First-principles data

CrP5O15 (space group Pc); r2SCAN+U+rVV10 shifted to the HSE06 gap; refractive index n (λ → ∞): 1.73; high-frequency dielectric constant ε_∞: 3.01; RI at 589 nm: 1.58; birefringence Δn at long wavelengths: 0.181; birefringence Δn at 589 nm: 0.355; direct absorption onset at α = 1 μm⁻¹: 1.68 eV
CoSeI (space group Pmmn); r2SCAN+rVV10; DOS at the Fermi level: 0.27 per eV per atom
ThTi2O6 (space group C2/c); r2SCAN; ΔE(VB1–VB2): 0.01 eV
ordered Ti2Ga0.5Al0.5O (space group P-6m2); r2SCAN (remark: metallic, and in good metals electrons carry most of the heat); bulk-to-shear modulus ratio: 1.67; speed of sound (longitudinal): 7.64 km s⁻¹; transverse acoustic velocity: 4.41 km s⁻¹; mean acoustic wave velocity: 4.90 km s⁻¹; θ_D: 624 K; minimum lattice thermal conductivity: 1.7 W/(m K)
TaIr2 (space group C2/m); r2SCAN; ε_2^inter(3 eV): 28; ε_2^inter(5 eV): 16
TlSr2AtO6 (space group R3); r2SCAN; number of electrons in occupied 6s states per Tl atom: 0.8; VBM-referenced center of mass of the occupied Tl 6s partial DOS: -6.16 eV; number of electrons in occupied 6p states per Tl atom: 0.7; VBM-referenced center of mass of the occupied Tl 6p partial DOS: -3.79 eV; number of electrons in occupied 6p states per At atom: 2.0; VBM-referenced center of mass of the occupied At 6p partial DOS: -5.90 eV
TlCdSbCl6 (space group P312); r2SCAN+rVV10; m_e* (DOS): 2.1 m_0; effective density of states in the conduction band at 300 K: 7.9e+19 cm⁻³; energy separation between the two lowest conduction bands: 0.25 eV; valence-band hole effective mass: 2.0 m_0; valence band DOS mass: 1.9 m_0; N_V (300 K): 6.6e+19 cm⁻³
Au5In (space group C2/m); r2SCAN; unscreened Drude plasma energy: 8.18 eV; unscreened plasma energy (minimum over polarisation directions): 8.05 eV; Q_LSP (−ε′/ε″) at 633 nm: 1.5; solar absorptance of an opaque sample: 21 %; fraction of daylight transmitted by a 10-nm-thick film: 39 %; spectral width of the hyperbolic regime: 0.00 eV
Hf3CN2 (space group P-3m1); r2SCAN; colour parameter L*: 85; a* (CIELAB colour): 1; colour coordinate b*: 58; C* value in CIELAB color space: 58
Tl2TeSe2 (space group C2/c); r2SCAN+rVV10; VBM-referenced center of mass of the occupied Te 5p partial DOS: -2.11 eV; number of electrons in occupied 4p states per Se atom: 4.2; VBM-referenced center of mass of the occupied Se 4p partial DOS: -2.81 eV
BaMg2Ag (space group Cmcm); r2SCAN; modulus of elasticity in shear: 15.6 GPa; Young's modulus E: 39.3 GPa; Poisson coefficient: 0.26; density ρ: 4.14 g/cm³; B: 25.6 GPa; universal elastic anisotropy index: 0.85
Sc5Mn (space group C2/m); r2SCAN; free-carrier plasma frequency: 2.04 eV; v_F,rms: 2.20 ×10⁵ m/s; resistivity–mean free path product (ρλ): 28.4 ×10⁻¹⁶ Ω m²; minimum plasma energy ħω_p: 1.01 eV; largest intraband plasma frequency: 3.00 eV; ρλ product along the best axis: 13.7 ×10⁻¹⁶ Ω m²
Ba2ZnNpS5 (space group Cmc21); r2SCAN+rVV10; E(VB) − E(VB−1) in the spin channel of the valence-band maximum: 0.00 eV
Fe13Pt3 (space group Amm2); r2SCAN + spin-orbit coupling; magnetic anisotropy constant K: 1.21 MJ/m³; magneto-crystalline anisotropy energy E_MCA: 0.12 meV per magnetic atom; anisotropy field: 1.4 T; dimensionless magnetic hardness (κ): 0.56; theoretical maximum energy product: 975 kJ/m³; spin magnetization: 2.21 T
Sr2Cu4ZnGe3 (space group P-4m2); r2SCAN; abs. cross section per particle volume (small sphere in water, 400–700 nm): 29 μm²/μm³; abs. cross section per particle volume (small sphere in water, 700–1350 nm): 5.5 μm²/μm³
hexagonal perovskite Ba5Nb4O15; r2SCAN; modulus of elasticity in shear: 63.1 GPa; Young's modulus E: 161 GPa; Poisson coefficient: 0.28; density ρ: 6.24 g/cm³; B: 121 GPa; universal elastic anisotropy index: 0.54
Zr12AgAl3 (space group P4/mmm); r2SCAN; modulus of elasticity in shear: 48.6 GPa; Young's modulus E: 126 GPa; Poisson coefficient: 0.29; density ρ: 6.33 g/cm³; B: 102 GPa; universal elastic anisotropy index: 0.38
Mn3FeCo4 (space group P4/mmm); r2SCAN; d ln M/d ln V: 0.31; B: 203 GPa
KTl2I3 (space group Immm); r2SCAN+rVV10 shifted to the HSE06 gap; direct absorption onset at α = 1 μm⁻¹: 3.39 eV; theoretical absorption onset relative to the band gap: 0.10 eV; direct absorption onset at α = 10 μm⁻¹: 3.80 eV; direct optical absorption coefficient α at λ = 589 nm: 0.00 per μm; ideal PCE at 0.5 μm absorber thickness (direct transitions only): 1.7 %
Bi4Te3 (space group R-3m); r2SCAN+rVV10; d_NN(Bi–Bi): 3.05 Å; shortest Bi–Te distance: 3.07 Å
SrIr4In8 (space group I4/mmm); r2SCAN; avg. Bader vol. (Sr): 18.2 Å^3; avg. Bader vol. (Ir): 22.6 Å^3; avg. Bader vol. (In): 19.1 Å^3
YSc4Rh2 (space group P21/m); r2SCAN; free-carrier plasma frequency: 2.04 eV; v_F,rms: 1.93 ×10⁵ m/s; resistivity–mean free path product (ρλ): 25.0 ×10⁻¹⁶ Ω m²; minimum plasma energy ħω_p: 1.86 eV; largest intraband plasma frequency: 2.26 eV; ρλ product along the best axis: 21.1 ×10⁻¹⁶ Ω m²
BaCa2Au2 (space group I4/mmm); r2SCAN; mean Bader charge on barium atoms: 1.21 e; mean Bader charge on calcium atoms: 1.23 e; mean Bader charge on gold atoms: -1.83 e
LaSn (space group Cmmm); r2SCAN; La 5d contribution to N(E_F) in states per eV per La atom: 0.60; La 4f contribution to N(E_F) in states per eV per La atom: 0.10; Sn 5s contribution to N(E_F) in states per eV per Sn atom: 0.043; Sn 5p contribution to N(E_F) in states per eV per Sn atom: 0.25